PBEsol predicts that MnSbO4 (P2/c, #13) has a volume of 10.8 Å³/atom. HSE06 predicts that In8La2Sr3Ba3 (I4/mmm, #139) has a calculated band gap of 0.00 eV. r2SCAN+D3(BJ)+SOC predicts that a vanadium dopant on a Mo site (next to 2 S, 3 Se and 1 Te) in Mo4S2Se5Te (Pm, #6) (1 out of 16) (remark: doubtful: it includes the strain energy of another functional's geometry) has a substitution energy of -0.04 eV. r2SCAN gives a Na dopant on a Ca site (Na_Ca) (next to 6 Ga and 2 Ni) in Ga3NiCa3 (P-1, #2) (1 out of 12) a density of states within about 0.4 eV of the Fermi level of 0.600 states/eV per atom. HISS gives Rh substituting for Pt (site 3 of 3) in a sheet of VPt3S2Se6 (16.7% Rh) a calculated widest gap near the Fermi level of 0.645 eV, a calculated gap between filled and empty levels of 0.645 eV, a net spin moment of the cell of 1 μB and a largest spin moment on one atom of 1.274 μB. vdW-DF2 gives Mo2NbSSe5 (Cm, #8) a calculated band gap of 0.00 eV. HSE06 gives Al14CdCaSr4 (I-42m, #121) a density of states within about 0.4 eV of the Fermi level of 0.277 states/eV per atom. HSE06 predicts that a Sn dopant on a Ta site (Sn_Ta) (site 2 of 2) in anosovite-type Ta3N5 (1 out of 18) has a calculated widest gap near the Fermi level of 2.294 eV and a calculated gap between filled and empty levels of 0.000 eV. r2SCAN gives a Te dopant on a B site (Te_B) in hexagonal TaB2 (1 out of 16) a substitution energy of 10.83 eV. r2SCAN gives In2AgAuNi (P3m1, #156) a lattice constant a of 4.453 Å and a lattice constant c of 5.531 Å. PBEsol gives a neutral Zr-on-Te antisite defect (Zr_Te) in AlZr6Te2 (P31m, #157) (cell size N_atoms = 27) a density of states within about 0.4 eV of the Fermi level of 0.783 states/eV per atom. PET-OMat-S (machine-learned potential) predicts that Mn2Ti3Zr (P4/mmm, #123) has a volume of 15.5 Å³/atom.